Task: estimate the r2SCAN result for Hf substituting for Y in Y6IrO12 [R-3] (1 in 12).
Answer: cell spin magnetic moment 5 μ_B and largest local spin magnetic moment μ$_{spin}$ 1.548 μ_B

Q: What does optB88-vdW give for the (101) surface of Hf5NbRu4 [P4/mmm] (12.6 Å film)?
A: The E$_{vac}$ − E$_F$ is 3.99 eV.

Q: What does PBEsol give for the (110) surface of TiNbVSn [F-43m] (4.5 Å film)?
A: The surface energy γ is 1.83 J m⁻².

Q: What does r2SCAN give for LiCa$_4$Sc$_3$ [Cmmm, orthorhombic]?
A: The V/N is 32.1 Å³ per atom.